PBE0-D3(BJ)/SMD//B3LYP-D4 run on NH3-promoted aqueous-phase hydrolysis of the Ge-Si linkage in the Ge(OH)3-SiH3 cluster representing SiGe, 3 extra explicit H2O, [etchant] = 1 M, associative pathway (remark: this method missed its lab check) finished: ΔG(separated reactants → reactant complex) at 25 °C = 15.3 kJ mol⁻¹, activation free energy ΔG‡ from the isolated reactants to TS1 at 25 °C (H transfer with formation of the Ge-O bond) = 38.9 kJ mol⁻¹, relative free energy ΔG of the adduct IM1 at 25 °C (separated reactants taken as zero) = 39.1 kJ mol⁻¹, Gibbs free energy of TS2 (Ge–Si bond cleavage) relative to the separated reactants at 25 °C = 114.8 kJ mol⁻¹, ΔG of the second intermediate vs. separated reactants (bond broken, new group bound to the center, 25 °C) = 105.5 kJ mol⁻¹, Gibbs free energy change at 25 °C from the isolated reactants to the third transition state (transfer of hydrogen) = 107.8 kJ mol⁻¹
r2SCAN run on a-In-Zn-O (cation ratio In:Zn = 2:1), O atom (bonded to 2 In and 2 Zn; 3.91 Å from the defect) at interstitial H (charge -1; as H on metal; nearest metals In at 1.8 Å, Zn at 2.2 Å, Zn at 2.5 Å, In at 2.7 Å and In at 3.0 Å) (remark: such values missed their lab check; a learned potential made the glass; usually not the lowest form at this charge; includes a lasting rearrangement of the glass; the sign means little, as η is near 1) finished: electric quadrupole coupling constant C_Q of the O-17 nucleus = -1.12 MHz, EFG asymmetry parameter η = 0.92
r2SCAN run on germanium at the coincidence interface joining the (111) face of copper to the tantalum-terminated (0001) face of trigonal Ta2N, one solute per 0.72 nm² of interface, lattice-matched at 13:9 surface cells with a 13.9° twist, mismatch strain of -1.2% and -1.2% taken up by Ta2N (remark: this method missed its lab check; an idealized interface, with no sites tried inside the Ta2N; the conductor would break within itself first) finished: change in ideal work of separation per segregant atom, Rice-Wang thermodynamic model, segregant on the Cu fracture surface (negative if embrittling) = -0.49 eV, change in ideal work of separation per area, solute remaining on the Cu surface = -0.11 J/m2
r²SCAN-D4/SMD//B3LYP-D4 run on aqueous H3PO4–H3O⁺ etching of the Si-O bond of Si(OH)2-O in the ring cluster Si(OH)2O(SiH2O) (model of strained SiO2), extra explicit H2O: 3, etchant: 1 mol/L, preassociated, mechanism: associative (remark: this method missed its lab check; the change with temperature is unreliable) finished: lg(k/s⁻¹) per bond from Eyring theory at 80 °C and c(preassociated etchant) = 1 mol/L = 6.5, lg(k/s⁻¹) per bond from Eyring theory at 160 °C and c(preassociated etchant) = 1 mol/L = 5.7